DFT results

Crystal  System  Theory  Remark  Log10 of the uptake rate on Co(0001) over that on SiO2 (150 °C)
bare Co(0001) versus amorphous SiO2 with 4.1 OH per nm²  initial uptake of tricarbonyl(trimethylenemethane)ruthenium after the inhibitor aniline (100 Pa; a full layer wherever it stays), precursor at 10 Pa  transition-state theory on rev-vdW-DF2//r²SCAN+rVV10 (no better than guessing on published processes)  this method missed its lab check on sticking probabilities; first steps on ideal surfaces, not a film's selectivity; one patch of a glass that a learned potential made; the reference surface relaxed to a lower form; the slab has a lower form; this approach missed its lab check on selectivity; uptake on Co(0001) is rough  -0.6